First-principles data

We ran GGA-PBEsol on CaCd2As2 in P-3m1 and found that its formation enthalpy is -0.6 eV per atom.
When HgI3 in C2 is calculated with r²SCAN, the lowest zone-centre optic mode frequency (negative when imaginary) is 17.67 cm-1, the orientationally averaged electronic relative permittivity εr,∞ is 5.072 and the orientationally averaged refractive index in the long-wavelength limit is 2.252.
We ran GGA-PBEsol on InAlSTe in Pm (+0.5% isotropic strain within the (001) plane) (remark: without LO-TO splitting) and found that its highest phonon wavenumber at q = 0 (without LO–TO splitting) is 416 cm-1.
We ran HSE on HfCrSi2C4 in P3m1 (remark: without LO-TO splitting) and found that its highest phonon wavenumber at q = 0 (without LO–TO splitting) is 880 cm-1.